Simulation summary

Compound; Case; Method; Remark; Hirshfeld charge on the Co atom [e]; Hirshfeld charge on the ethylcyclopentadienyl ligand [e]; Hirshfeld charge on the hydroxo ligand [e]
gaseous Co(EtCp)(OH)⁺; singlet, cation of: (ethylcyclopentadienyl)(hydroxo)cobalt; ωB97X-D3(BJ); a ground state's spin is unsure; 0.39; 0.66; -0.05